compound; system; method; remark; vertical emission energy if radiative (hole capture at charge +1) [eV]; vertical photoionization energy (hole release from charge +2) [eV]
m-HfO2; B_i defect, net spin moment: 1 μB for charge +2, 0 μB for charge +1, metastable defect configuration for charge +2; DD-r2SCAN; "one charge is never the lowest (negative U); the host also self-traps holes; such values missed their lab check"; 2.09; 5.02